Task: estimate the DFT-r2SCAN result for ScCu9Ga2 [R-3m].
Answer: DOS within ~0.4 eV of E_F 0.460 states/eV per atom

Task: estimate the DFT-HSE06 result for a neutral hydrogen interstitial (H_i) in Sn5Si2Ge7 [R3m] (42-site supercell).
Answer: DOS within ~0.4 eV of E_F 0.100 states/eV per atom

Task: estimate the DFT-PBEsol result for a neutral hydrogen interstitial (H_i) in SrRhF6 [R-3m] (24-site supercell).
Answer: DOS within ~0.4 eV of E_F 0.604 states/eV per atom, spin polarization P close to the Fermi level -40.92 %, M_tot per cell 2 Bohr magnetons and max. atomic spin moment m_s 0.518 Bohr magnetons

Q: What does v2-sregTM give for a neutral O vacancy in LuLaO2 [R-3m] (28-atom cell)?
A: The DOS within ~0.4 eV of E_F is 0.273 states/eV per atom.

Q: What does DFT-PBEsol give for a selenium atom occupying a tellurium lattice site (Se_Te) in Sn3Te2S2 [P-1] (1 of 10 replaced)?
A: The DOS within ~0.4 eV of E_F is 0.362 states/eV per atom.

Task: estimate the DFT-r2SCAN result for a neutral hydrogen interstitial (H_i) in Sc4BiSb2 [I-42d] (28-site supercell).
Answer: DOS within ~0.4 eV of E_F 0.877 states/eV per atom

Task: estimate the DFT-HSE06 result for a neutral Bi-on-Ca antisite in CaPd3Bi [Imma] (30-atom cell).
Answer: DOS within ~0.4 eV of E_F 0.312 states/eV per atom

Task: estimate the DFT-r2SCAN result for Pd2AuBi [Fm-3m].
Answer: DOS within ~0.4 eV of E_F 0.346 states/eV per atom

Task: estimate the DFT-r2SCAN result for Nb substituting for Zr (16-fold site) in ZrCuAl2 [C2/m] (1 in 9).
Answer: DOS within ~0.4 eV of E_F 0.278 states/eV per atom

Task: estimate the DFT-r2SCAN result for a tin atom occupying an antimony lattice site (Sn_Sb) (8-fold site) in CaZn2Sb2 [Amm2] (1 of 12 replaced).
Answer: DOS within ~0.4 eV of E_F 0.196 states/eV per atom

Task: estimate the DFT-HSE06 result for a neutral missing silicon atom (v_Si) in TaWSi [Pnma] (24-site supercell).
Answer: DOS within ~0.4 eV of E_F 0.427 states/eV per atom

Task: estimate the DFT-PBEsol result for Hf4AuS8 [F-43m].
Answer: DOS within ~0.4 eV of E_F 0.287 states/eV per atom, shear modulus (VRH average) 24.65 GPa, Hill Young's modulus E_H 66.25 GPa, second-order elastic constant C11 92.61 GPa, second-order elastic constant C12 59.65 GPa and second-order elastic constant C44 32.30 GPa

Task: estimate the DFT (LDA) result for a molybdenum atom occupying a hafnium lattice site (Mo_Hf) (3-fold site) in Hf4SeS [P-6m2] (1 of 16 replaced).
Answer: DOS within ~0.4 eV of E_F 0.598 states/eV per atom

Task: estimate the DFT-HSE06 result for a neutral C interstitial in Fe3GaSi2 [P6/mmm] (36-atom cell).
Answer: DOS within ~0.4 eV of E_F 0.257 states/eV per atom, spin polarization P close to the Fermi level -17.07 % and max. atomic spin moment m_s 2.468 Bohr magnetons

Q: What does DFT-r2SCAN give for a titanium atom occupying a chromium lattice site (Ti_Cr) (8-fold site) in Cr4VTe8 [P-3m1] (1 of 8 replaced)?
A: The DOS within ~0.4 eV of E_F is 0.429 states/eV per atom, the spin polarization P close to the Fermi level is 63.04 %, the M_tot per cell is 24.46 Bohr magnetons and the max. atomic spin moment m_s is 3.450 Bohr magnetons.

Q: What does r2SCAN+rVV10 give for a neutral oxygen interstitial (O_i) in Ni6ZnAl8 [R-3] (60-site supercell) (remark: doubtful)?
A: The DOS within ~0.4 eV of E_F is 0.315 states/eV per atom.

Q: What does DFT (LDA) give for a copper atom occupying a nickel lattice site (Cu_Ni) in CaNi2O5 [Cmcm] (x_Cu = 25%) (remark: not the ground state)?
A: The DOS within ~0.4 eV of E_F is 0.590 states/eV per atom, the spin polarization P close to the Fermi level is -23.40 % and the max. atomic spin moment m_s is 0.745 Bohr magnetons.

Q: What does DFT-PBEsol give for neutral antisite titanium on the cobalt sublattice (Ti_Co) in Ti5Co3 [P63/mcm] (32-site supercell)?
A: The DOS within ~0.4 eV of E_F is 1.131 states/eV per atom.

Task: estimate the DFT-PBEsol result for Rh5Ni2 [I4/mmm].
Answer: DOS within ~0.4 eV of E_F 1.551 states/eV per atom, spin polarization P close to the Fermi level -9.04 % and max. atomic spin moment m_s 0.401 Bohr magnetons

Q: What does r2SCAN+SOC give for Pd13Tl9 [P-3m1]?
A: The DOS within ~0.4 eV of E_F is 0.353 states/eV per atom.

Q: What does DFT-PBEsol give for Ca2AgCu3P4 [P-4m2]?
A: The DOS within ~0.4 eV of E_F is 0.304 states/eV per atom, the shear modulus (VRH average) is 36.30 GPa, the Hill Young's modulus E_H is 97.20 GPa, the second-order elastic constant C11 is 132.3 GPa, the second-order elastic constant C12 is 79.63 GPa and the second-order elastic constant C13 is 81.37 GPa.

Q: What does DFT-PBEsol give for Zr3CN2 [P-6m2]?
A: The DOS within ~0.4 eV of E_F is 0.261 states/eV per atom.

Q: What does MGGAC give for a copper atom occupying a cobalt lattice site (Cu_Co) in Fe6Co2PdNi3 [P2/m] (1 of 4 replaced)?
A: The DOS within ~0.4 eV of E_F is 0.694 states/eV per atom, the spin polarization P close to the Fermi level is -60.83 %, the M_tot per cell is 44.06 Bohr magnetons and the max. atomic spin moment m_s is 2.981 Bohr magnetons.

Task: estimate the DFT-HSE06 result for a neutral Al vacancy (site 3 of 3) in SrGa2Al6 [P4/mmm] (36-atom cell) (remark: doubtful).
Answer: DOS within ~0.4 eV of E_F 0.334 states/eV per atom

Task: estimate the r2SCAN+SOC result for W substituting for Nb in NbPd2 [Immm] (11.1% W).
Answer: DOS within ~0.4 eV of E_F 0.593 states/eV per atom

Q: What does DFT-PBEsol give for a palladium atom occupying a nickel lattice site (Pd_Ni) in Hf2TiNi2 [C2/m] (1 of 14 replaced)?
A: The DOS within ~0.4 eV of E_F is 1.044 states/eV per atom.

Task: estimate the DFT-PBEsol result for Sn substituting for In in Hf2Au2In [P42/mnm] (1 in 8).
Answer: DOS within ~0.4 eV of E_F 0.565 states/eV per atom

Task: estimate the DFT-PBEsol result for a neutral Co vacancy in CoAuAgSn2 [P3m1] (30-atom cell).
Answer: DOS within ~0.4 eV of E_F 0.498 states/eV per atom and max. atomic spin moment m_s 0.000 Bohr magnetons

Q: What does DFT-PBEsol give for a cadmium atom occupying a palladium lattice site (Cd_Pd) (site 2 of 3) in Zr3Pd5 [P4/mmm] (1 of 20 replaced)?
A: The DOS within ~0.4 eV of E_F is 0.630 states/eV per atom.

Q: What does HSE12s give for CoNi2Cu3 [Pm]?
A: The DOS within ~0.4 eV of E_F is 0.236 states/eV per atom, the spin polarization P close to the Fermi level is -19.21 % and the max. atomic spin moment m_s is 2.360 Bohr magnetons.

Q: What does DFT-PBEsol give for neutral antisite aluminum on the scandium sublattice (Al_Sc) in Sc3AlO [Pm-3m] (40-site supercell)?
A: The DOS within ~0.4 eV of E_F is 0.646 states/eV per atom.

Q: What does SCAN give for Ru substituting for Si in FeSi2 [P4/mmm] (1 in 16)?
A: The DOS within ~0.4 eV of E_F is 0.344 states/eV per atom.